First-principles data

crystal; space group; case; theory; remark; result
CuAu-I ordered InGaAs2; P-4m2; +1% uniaxial strain along [001]; PET-OMat-S+D3(BJ) (machine-learned potential); without LO-TO splitting; highest Γ-point phonon frequency 240 1/cm
Heusler ZrCu2In; -; -; rMS-RPBEl; -; "density of states within about 0.2 eV of the Fermi energy 0.325 states/eV per atom; mean magnitude of the group velocity on the Fermi surface 7.115 10⁵ m/s"
YRu2Ga2C; P4/mmm, tetragonal; -; r2SCAN; -; "theoretical density 8.038 g/cm3; mean distance to the closest neighbouring atom 2.282 Å; cell length a 4.074 Å; c 5.508 Å; average nearest-neighbor distance at the 2-coordinate Ru site 2.037 Å"
Pb2ZrTiO6; Cm, monoclinic; -; PBEsol; -; "isotropic aggregate V_S 2.121 km s⁻¹; Θ_D (elastic) 298.0 K"